Calculations on an As atom occupying an O lattice site (As_O) in baddeleyite-type hafnium(IV) oxide (charge +2, spin 1/2, on the O site with 3 Hf at a mean 2.08 Å, about C1 symmetry, nucleus: Hf with 6 O at 2.04 to 2.19 Å and 1 As at 2.56 Å, 2.56 Å from the atom with the most spin) with HSE06 hybrid DFT (remark: this charge is never the stable one; the isotropic part lacks core polarization) yield an isotropic ¹⁷⁷Hf hyperfine coupling a of 17.6 MHz and an axial ¹⁷⁷Hf hyperfine coupling b (A∥ = a + 2b) of 5.06 MHz.